Calculated properties

G0W0 with spin-orbit coupling predicts that SnP2O6 (Pbca) has a theoretical band-gap energy of 6.4 eV.
r²SCAN predicts that Dy4Sb3 (I-43d) (remark: 4f moments left out) has a net magnetization of 0.0 μB per atom.
r²SCAN predicts that IrBiSb (P21/c) has a cell volume per atom of 24 Å^3/atom.
r²SCAN predicts that V3Ni4As4 (Pm) has an enthalpy of formation of -0.5 eV/atom.
r²SCAN predicts that Ca3Sn2O7 (Cmc21) has a rigidity modulus of 71 GPa and a modulus of elasticity of 183 GPa.
an independent-particle absorption spectrum (r²SCAN, shifted to HSE06's gap) gives Ruddlesden–Popper Sr3Ti2O7 (I4/mmm) (gap: HSE06, wavelength: 589, thickness: 500) a theoretical blueshift of the optical absorption onset from the electronic band gap of 0.35 eV, an optical constant n at 589 nm of 2.18 and a birefringence Δn at 589 nm of 0.028.
r²SCAN predicts that Mn5Ga3 (P4/mmm) has a r²SCAN-calculated μ_0M_s of 0.00 T.
r²SCAN+rVV10 predicts that the (100) surface of Tb3Se4 (I-43d) has a surface formation energy of 0.8 J/m2.
r²SCAN gives the (011) surface of Ti5Nb3 (Pmm2) (slab: large) a DFT-r2SCAN adsorption energy of atomic chlorine of -2.87 eV.
r²SCAN predicts that HfRu3B (Pm-3m) has a K0 of 260 GPa.
r²SCAN gives TiFeBe2 (Fm-3m) a K0 of 134 GPa.
r²SCAN predicts that CaY2BeO5 (Pnma) has a r2SCAN electronic dielectric constant of 4.15.
r²SCAN gives He_{i} in Ti4TaN4 (I4/m) a net spin moment change of the simulation cell after inserting one helium atom of 0.00 μB.
r²SCAN predicts that a Sr2GeO4(001) slab (Pna21) has a surface formation energy of 0.9 J/m2.
r²SCAN gives the (0001) surface of MoNiP2 (P63/mmc) (remark: on (0001), with the saddle 0.55 eV below the gas) a ΔE‡_diss from H2(g) (r²SCAN) of 0 eV.
r²SCAN gives Ti3MoIr (I4mm) a net magnetization of 0.0 μB per atom.